Calculated properties

crystal	method	remark	result
elementary step CH₃C(CH₂)(O)C(CH₂)CH₂* + * → CH₃C(CH₂)(O)C(CH)CH₂* + H* on Ru(101̄1)	harmonic transition-state theory on r2SCAN+rVV10//rev-vdW-DF2	the same calculation in rev-vdW-DF2 missed its lab check on barriers	base-10 logarithm of the forward reaction rate constant in s⁻¹ at 200 °C 8.3; base-10 logarithm of the forward reaction rate constant in s⁻¹ at 300 °C 9.2; base-10 logarithm of the forward reaction rate constant in s⁻¹ at 400 °C 9.8; log10 of the reverse rate constant in s⁻¹ at 300 °C, per site at unit coverages 5.1
elementary step CCHCHC* + O* → CCHCC* + OH* on Mo(110)	harmonic transition-state theory on r2SCAN+rVV10//rev-vdW-DF2	the same calculation in rev-vdW-DF2 missed its lab check on barriers	log10 k_fwd (s⁻¹ per site, unit coverages) at 200 °C -10.9; log10 k_fwd (s⁻¹ per site, unit coverages) at 300 °C -6.7; log10 k_fwd (s⁻¹ per site, unit coverages) at 400 °C -3.7; log10 of the reverse rate constant in s⁻¹ at 300 °C, per site at unit coverages 2.7